DFT results

cubic perovskite NaNbO₃, P = 4 GPa | WC | calculated energy gap 1.7 eV; vs expt.: NaNbO3 (cubic, Pm-3m) at ambient pressure: optical gap 3.29 eV (powder, polymerised gel synthesis, UV-visible absorption)
KTaO3 (space group Pm-3m), +2% biaxial strain in the (110) plane | HSE06 | calculated energy gap 3.4 eV; vs expt.: KTaO3 (Pm-3m): band gap 3.5 eV (n-type)
CaSnC₂O₆ (space group R-3, rhombohedral), biaxially strained by +3% in the (0001) plane | PBEsol | calculated energy gap 3.6 eV
TiSnS₄ (space group P2/m, monoclinic) | HSE06 (remark: doubtful) | calculated energy gap 0.4 eV
HfZrSn2S4Se4 (space group C2/m) | BEEF-vdW | calculated energy gap 0.2 eV
ordered Cd₀.₂Zn₀.₈O (space group Immm, orthorhombic), +3% uniaxial deformation along [010] | HSE06 | calculated energy gap 1.8 eV
thortveitite-type Co₂P₂O₇, 120-degree spiral spin configuration | HSE06 | calculated energy gap 4.4 eV
Ruddlesden-Popper Ba₄Zr₃S₁₀ (space group I4/mmm, tetragonal) | PBE0 | calculated energy gap 1.9 eV
BaSn₂Te₃ (space group P-3m1, trigonal) | HLE17 | calculated energy gap 1.2 eV
FeCoCd (space group P6₃/mmc, hexagonal) | PBEsol | calculated energy gap 0.0 eV
MgGeSbAs (space group C2, monoclinic) | PBEsol0 | calculated energy gap 1.5 eV
AuAlSnSe₄ (space group I-4, tetragonal) | HISS | calculated energy gap 2.0 eV